DFT results

Q: What does DFT (r2SCAN) give for diffusion of the pair of substitutional S and a vacancy on Al sites in bulk L12 Al3Sc (remark: not checked against measurements)?
A: The Em is 1.40 eV.

Task: estimate the RPBE result for Si_i in tetragonal Mo5Si3 in I4/mcm (remark: the same calculation in r2SCAN missed its lab check on diffusion in compounds).
Answer: Em in the basal plane 1.18 eV, activation energy for diffusion in the basal plane (formation + migration), stoichiometric crystal at 300 °C 5.86 eV, migration barrier along c 0.17 eV and Ea of diffusion along [001], formation energy included, stoichiometric material at 300 °C 4.86 eV